Computed values

Compound, Space group, Case, Theory, Result
LuS2, No. 129, (110) facet, r²SCAN+rVV10, E_surf 0.7 J m-2
Th2SCl2, No. 166, (0001) facet, r²SCAN+rVV10, E_surf 0.1 J m-2
EuTa2WS6, No. 38, -, r²SCAN, E_form -1.3 eV atom⁻¹
RuI3, No. 59, -, r²SCAN+rVV10, calculated bandgap energy 0.2 eV
CsMgH3, No. 62, -, HSE06, calculated bandgap energy 4.6 eV
Sc2(CN2)3, No. 167, -, HSE06, calculated bandgap energy 4.7 eV
SiS, Cmc21, -, r²SCAN's bands fitted to HSE06's (with spin-orbit coupling), "energy gap Eg of the band structure used, at the HSE06+SOC level 0.83 eV"
Ba2WO5, No. 36, -, r²SCAN, ε∞ (r2SCAN) 3.61